{"compound": "zirconium titanium silicide ZrTiSi4", "space_group": "C2/m", "method": "HISS", "theoretical energy gap [eV]": 0.0}
{"compound": "AsOScZn", "space_group": "P4/nmm", "method": "DD-PBE0", "theoretical energy gap [eV]": 0.9}
{"compound": "tin platinum sulfide Sn2PtS6", "space_group": "P-3m1", "method": "HSE06", "theoretical energy gap [eV]": 1.6}
{"compound": "TaNb2Cr2Mo", "space_group": "Cmmm", "system": "+2.4% biaxial strain in the (010) plane, other dimensions held", "method": "PBEsol", "theoretical energy gap [eV]": 0.0}
{"compound": "Ag2BrCl", "space_group": "Cmmm", "method": "DD-r2SCANH", "theoretical energy gap [eV]": 3.6}
{"compound": "CoIrMo2Ru2Si6", "space_group": "Fmm2", "system": "under +2.4% shear between [010] and [001]", "method": "HSE06", "theoretical energy gap [eV]": 0.0}
{"compound": "ScAsS2", "space_group": "P1", "method": "r²SCAN", "theoretical energy gap [eV]": 1.5}
{"compound": "Sc2InAlN4", "space_group": "Pm", "system": "+0.5% biaxial strain in the (010) plane", "method": "r²SCAN", "theoretical energy gap [eV]": 2.3}
{"compound": "cesium gallium telluride CsGaTe2", "space_group": "P42/m", "method": "HSE06", "theoretical energy gap [eV]": 2.2}
{"compound": "Cs2Sr2PBi", "space_group": "P4mm", "method": "RS-DDH", "theoretical energy gap [eV]": 1.8}
{"compound": "strontium iridium silver carbide Sr2IrAgC", "space_group": "P4/mmm", "method": "HSE06", "theoretical energy gap [eV]": 0.0}
{"compound": "Ta-Pt-Sn compound TaPt6Sn", "space_group": "P4/mmm", "method": "HSE06", "theoretical energy gap [eV]": 0.0}
{"compound": "corundum-type In2S3", "method": "PBEsol", "theoretical energy gap [eV]": 0.4, "measured": "In2S3 (β, I41/amd): band gap = 2.1 eV (indirect)"}
{"compound": "GaH12NSn3", "space_group": "R3m", "method": "PBEsol+D3(BJ)", "theoretical energy gap [eV]": 3.4}
{"compound": "Na4Ag2Br3Cl3", "space_group": "Amm2", "method": "r²SCAN", "theoretical energy gap [eV]": 2.4}
{"compound": "BaSr3Mg2P4", "space_group": "Cm", "method": "evGW@r2SCAN", "theoretical energy gap [eV]": 2.1}
{"compound": "calcium zinc oxide Ca2ZnO3", "space_group": "Cc", "method": "evGW0@r2SCAN", "theoretical energy gap [eV]": 4.6}
{"compound": "LiPbSeI", "space_group": "R3m", "method": "HSE06", "theoretical energy gap [eV]": 2.2}
{"compound": "1T-HfSe2", "space_group": "P-3m1", "system": "+2.4% shear strain between [1-100] and [11-20]", "method": "HSE06+D3(BJ)", "theoretical energy gap [eV]": 1.0, "measured": "unstrained HfSe2 (P-3m1): band gap = 1.1 eV"}
{"compound": "Hg2Mg2Se3Te", "space_group": "P3m1", "system": "biaxial ε∥ = +1%, (0001) plane", "method": "AM05", "remark": "doubtful: the gap is so narrow that the bands may be crossed or inverted", "theoretical energy gap [eV]": 0.0}
{"compound": "MnNiAl2", "space_group": "Cmmm", "method": "LDA", "theoretical energy gap [eV]": 0.0}
{"compound": "hafnium zirconium nickel sulfide HfZrNiS4", "space_group": "Cm", "system": "+2% (001) biaxial strain, out-of-plane dimension fixed", "method": "WC", "remark": "doubtful: the gap is so narrow that the bands may be crossed or inverted", "theoretical energy gap [eV]": 0.1}
{"compound": "Ba-Ca-Zn-Bi compound BaCaZnBi2", "space_group": "Cmc21", "method": "Hartree-Fock", "theoretical energy gap [eV]": 4.9}
{"compound": "Nb-Ru-Co compound NbRuCo2", "space_group": "P4/mmm", "method": "r2SCAN+rVV10", "theoretical energy gap [eV]": 0.0}